Computed values

tetragonal P4mm BaTiO$_{3}$(001) slab between two TiC(001) contacts held at the same potential, 17 cation planes thick, ending in BaO, rock-salt TiC strained to fit the film, abrupt single-domain model, planes counted from the interface that the polarization points away from by r2SCAN+rVV10 (remark: not checked against measurements; the electrode is strained by up to 8.2%) => mean cation Bader charge in cation plane 7 1.56 e, mean cation Bader charge in cation plane 8 2.28 e, mean cation Bader charge in cation plane 9 1.56 e, mean cation Bader charge in cation plane 10 2.28 e, mean cation Bader charge in cation plane 11 1.56 e, mean cation Bader charge in cation plane 12 2.29 e
gaseous GaMe(OH2), name: aqua(methyl)gallium by binary-encounter-Bethe (BEB) theory on Hartree-Fock orbitals with an ωB97M-V threshold (remark: not checked against measurements) => total electron-impact ionization cross section at 50 eV 8.85 Å², total electron-impact ionization cross section at 70 eV 9.21 Å², total electron-impact ionization cross section at 100 eV 8.89 Å², total electron-impact ionization cross section at 200 eV 7.13 Å², total electron-impact ionization cross section at 500 eV 4.37 Å², total electron-impact ionization cross section at 1000 eV 2.73 Å²